Simulation summary

| formula | space group | theory | states at the Fermi level [per eV per atom] |
|---|---|---|---|
| Y8C3NS4 | R-3m | r2SCAN | 0.14 |
| YCu5In7 | Imm2 | r2SCAN | 0.25 |
| Hf3Rh2PdGaAl2 | Amm2 | r2SCAN | 0.45 |
| Y2PdPt3Ga4 | P-4m2 | r2SCAN | 0.51 |
| Zr6CuC4 | Cmcm | r2SCAN | 0.38 |
| LaMg2Ru | Cmcm | r2SCAN | 0.77 |
| La2CoNi3Si4 | P-4m2 | r2SCAN | 0.56 |
| cerium nickel borocarbide | I4/mmm | r2SCAN | 0.68 |
| Ca5Ge2As6 | Pbam | r2SCAN | 0.033 |
| Zr5Sn3C | P6_3/mcm | r2SCAN | 0.64 |
| Co5ZnAl4 | P4/mmm | r2SCAN | 0.26 |
| MoCr | Imma | r2SCAN | 0.32 |
| BaAu5Ga3 | Cmcm | r2SCAN | 0.34 |
| Rh10BP4 | R-3m | r2SCAN | 0.40 |
| MgRh2Bi | P4/mmm | r2SCAN | 0.32 |
| Sr2Pd6Ge | Fm-3m | r2SCAN | 0.35 |
| CaNb2Ga4 | I4/mmm | r2SCAN | 0.62 |
| Rh3Pd2 | R-3m | r2SCAN | 1.31 |
| ZrZn11Al | C2/m | r2SCAN | 0.24 |
| TmMn2 | P6_3/mmc | r2SCAN | 0.73 |
| LaYMgAg | F-43m | r2SCAN | 1.03 |
| La4MgFe | Immm | r2SCAN | 1.03 |
| ZrTaNi2 | Amm2 | r2SCAN | 0.82 |
| Ni4RhGa5 | P4/mmm | r2SCAN | 0.39 |
| Cs4Ag3SrF12 | Im-3m | r2SCAN | 0.12 |
| HfRuGa5 | P4/mmm | r2SCAN | 0.36 |
| manganese diboride | Pmmn | r2SCAN | 0.21 |
| ScNi2Cu | P4/mmm | r2SCAN | 0.29 |
| FeIr | C2/m | r2SCAN | 0.74 |
| PdAuZn | Cm | r2SCAN | 0.21 |
| LaV2Fe9 | R-3m | r2SCAN | 0.74 |
| Ti5Ge3N | P6_3/mcm | r2SCAN | 0.51 |